First-principles data

Q: What does r2SCAN+rVV10 give for a surface Hf atom (bonded to 6 O, and to N of the adsorbate; 1.5 Å below the adsorbate-free surface's top heavy atom) beside the adsorbed product of the step O-H* + O-Hf(C5H5)(NMe2)2* → (O)2Hf(C5H5)(NMe2)* + HNMe2 (earlier: HfCp(NMe2)3 binds at O-H and loses NMe2 as HNMe2) on hydroxylated monoclinic HfO2(-111), with 2.3 terminal OH and 2.3 bridging OH per nm² (coverage 0.76 per nm²) (remark: the product may have lower forms)?
A: The shortest Hf–O bond is 2.11 Å, the maximum bond distance r_max(Hf–O) is 2.20 Å and the substrate–adsorbate bond distance d(Hf–N) is 2.33 Å.